When gold vanadium oxide (AuVO<sub>2</sub>) (space group R-3m) is calculated with MACE-MPA-0 (machine-learned potential) (remark: without LO-TO splitting), the ω<sub>max</sub>(Γ) is 516 1/cm.
We ran GFN1-xTB (tight binding) on Ga2AlP2As (space group P3m1) and found that its isotropic shear modulus μ (Hill approximation) is 32.10 GPa, its Hill-averaged Young's modulus is 81.77 GPa, its elastic constant C<sub>11</sub> is 109.6 GPa, its elastic constant C<sub>12</sub> is 41.84 GPa, its elastic constant C<sub>13</sub> is 30.69 GPa and its elastic constant C<sub>33</sub> is 116.8 GPa.